{"compound": "CuPt-ordered Ga2AsSb", "space_group": "R3m", "system": "(11-20) surface, 10.6 Å film", "method": "WC", "VBM depth below vacuum [eV]": 4.62}
{"compound": "ordered Hf₀.₅Zr₀.₅O₂", "system": "film with its surfaces parallel to the (010) planes, about 10 Å thick, orientation given in the ordered crystal's axes, with selenium in place of the outermost oxygen", "method": "rev-vdW-DF2", "VBM depth below vacuum [eV]": 6.66}
{"compound": "GeBi₂Te₄", "space_group": "R-3m", "system": "2D sheet, thickness of 2 layers", "method": "PW91", "VBM depth below vacuum [eV]": 4.90}
{"compound": "InGaAsSb", "space_group": "R3m", "system": "(11-20) surface, 6.6 Å film", "method": "DFT (PBE)", "VBM depth below vacuum [eV]": 4.78}
{"compound": "beta-Si₃N₄(0001) surface", "system": "slab thickness = 5.9 Å", "method": "DFT-LDA", "VBM depth below vacuum [eV]": 6.44}
{"compound": "2H-GaP(10-10) surface", "system": "slab thickness = 10.1 Å", "method": "rev-vdW-DF2", "VBM depth below vacuum [eV]": 5.33, "observed": "GaP (F-43m): ionisation energy 6.01 eV"}
{"compound": "ScAlN2", "space_group": "P3m1", "system": "(11-20) surface, 6.7 Å film", "method": "DFT (PBEsol)", "VBM depth below vacuum [eV]": 4.44}
{"compound": "1T-HfS₂", "space_group": "P-3m1", "system": "2D sheet, 1 layer thick", "method": "HSE06@PBE", "VBM depth below vacuum [eV]": 6.89}